Simulation summary

When tetragonal Al₂Co₄NaAs₂ (space group P4/mmm, tetragonal) is calculated with r2SCAN, the G is 71 GPa and the E is 164 GPa.

When Pd7IrS8 (space group P-4) is calculated with r2SCAN, the density is 7.16 g/cc, the energy above the convex hull of competing phases is 55 meV per atom and the cohesion energy is 4.12 eV atom⁻¹.

We ran r2SCAN on the (101̄2) hexagonal SnZr₂ surface (space group P6̄2m, hexagonal) and found that its γ_surf is 1.69 J/m2.

We ran r2SCAN on post-perovskite RhCaO₃ (remark: the magnetic order is undecided) and found that its maximum local moment m_max is 0.49 μB, its magnetisation μ_0M is 0.21 T, its modulus of the electron spin polarization P(E_F) is 100 % and its energy advantage of parallel spin alignment over the best alternative arrangement is 2 meV per magnetic atom.

When monoclinic ZrSc₃P₄ (space group C2/m, monoclinic) is calculated with r2SCAN, the heat of formation is -1.67 eV atom⁻¹.

When the (131) monoclinic In₂LuTl₃Se₆ surface (space group C2/m, monoclinic) is calculated with r2SCAN+rVV10, the γ_surf is 0.40 J/m2.

We ran r2SCAN+rVV10 on Ac6WO12 (space group R-3) and found that its electron DOS mass is 11.85 m_0, its valence-band DOS effective mass is 13.56 m_0, its minimum energy separation to the next conduction band for states near the CBM is 0.06 eV, its lightest principal electron mass is 6.78 m_0, its effective electron mass m_n* in the direction of largest mass is 7.83 m_0 and its splitting between the spin-up and spin-down conduction band minima is 0.00 eV.

When ferroelectric TaLiO₃ (space group R3c, rhombohedral) is calculated with r2SCAN, the electron self-trapping energy is 0.17 eV and the electron polaron level depth (E_CBM − ε_pol) is 0.90 eV.

We ran HSE06 on tetragonal Mg₃K₂Cs₂F₁₀ (space group I4/mmm, tetragonal) (wavelength: 589) and found that its index of refraction at λ = 589 nm (HSE06) is 1.48 and its birefringence at 589 nm from the HSE06 band structure is 0.002.

We ran r2SCAN+rVV10 on tetragonal Al₇Ir₄Ru₈Cs₂Ge₃Si₂ (space group I4/mmm, tetragonal) and found that its mean atomic volume is 16.2 A^3/atom.

We ran r2SCAN on the (011) orthorhombic Pt₃Ir₅Mo surface (space group Imm2, orthorhombic) and found that its γ_surf is 2.37 J/m2.

We ran HSE06 on tetragonal CuKO (space group I4₁/acd, tetragonal) and found that its calculated E_gap is 3.20 eV.

When cubic YbB₆ (space group Pm3̄m, cubic) is calculated with r2SCAN, the heat of formation is -0.49 eV atom⁻¹.

We ran r2SCAN on monoclinic ScCu₂YS₄ (space group P2/m, monoclinic) and found that its G is 39 GPa and its E is 100 GPa.

When the (0001) rhombohedral EuBaO₂ surface (space group R3̄m, rhombohedral) is calculated with r2SCAN, the γ_surf is 0.72 J/m2.

When orthorhombic Si₃₄B₂C₃₅O (space group Pmm2, orthorhombic) is calculated with r2SCAN, the incompressibility is 224 GPa.

When the (010) orthorhombic BiBO₃ surface (space group P2₁2₁2₁, orthorhombic) is calculated with r2SCAN, the γ_surf is 0.55 J/m2.

When tetragonal Co₂CaSi₂ (space group I4/mmm, tetragonal) is calculated with r2SCAN, the mean atomic volume is 14.8 A^3/atom.

We ran r2SCAN+rVV10 on the (0001) hexagonal SnZnRu₂ surface (space group P6₃/mmc, hexagonal) and found that its γ_surf is 1.66 J/m2.

When Li7Ag2As3 (space group Cc) is calculated with r2SCAN, the G is 29 GPa and the E is 72 GPa.

When monoclinic Zn₇GeS₁₆H₁₆ (space group C2, monoclinic) is calculated with r2SCAN, the incompressibility is 13 GPa.

When tetragonal Cu₄Te₂SeCl (space group I4̄2m, tetragonal) is calculated with r2SCAN+rVV10, the G is 15 GPa and the E is 42 GPa.

When tetragonal Nb₃Ru₂O₁₀ (space group P4₂/mnm, tetragonal) is calculated with r2SCAN, the density is 6.29 g/cc, the cohesion energy is 6.32 eV atom⁻¹ and the density of states at the Fermi level is 0.195 per eV per atom.

We ran r2SCAN on monoclinic HgCuW₄Nb₄ (space group C2/m, monoclinic) and found that its mean atomic volume is 16.9 A^3/atom.

We ran r2SCAN on orthorhombic Ni₅Mn₃ (space group Cmmm, orthorhombic) and found that its mean atomic volume is 11.5 A^3/atom.

When the (201̄) B-type Lu₂O₃ surface is calculated with r2SCAN, the γ_surf is 0.96 J/m2.

We ran vdW-DF3-opt2 on tetragonal Pb₂RbIBr₄ (space group I4/mcm, tetragonal) and found that its density is 5.87 g/cc and its energy above the convex hull of competing phases is 34 meV per atom.

When trigonal IrLa₂Cl₂ (space group P3̄m1, trigonal) is calculated with r2SCAN, the magnetization M is 0.00 μB per atom.

We ran r2SCAN on the (210) orthorhombic SnGaNi surface (space group Cmce, orthorhombic) (NM calculation) and found that its γ_surf is 0.84 J/m2.

We ran r2SCAN on tetragonal GaEu₃O (space group I4/mcm, tetragonal) and found that its mean atomic volume is 24.2 A^3/atom.

We ran HSEsol on beta-PbO (space group Pbcm) and found that its calculated E_gap is 2.99 eV. Experimentally, it has a band gap of 2.8 eV (massicot (β), approximate value).

We ran a search for surface states (r2SCAN) on monoclinic Ba₂Ge₃SiO₁₀ (space group P2₁, monoclinic) (remark: may differ on a face or cut of like energy) and found that its surface band gap (semilocal DFT) is 4.23 eV.